First-principles data

PBEsol gives BeCd3Te4 [P3m1] a formation energy of -0.30 eV per atom. PBEsol predicts that Ti2W2C3 [I4/mmm] has a formation energy of -0.45 eV per atom.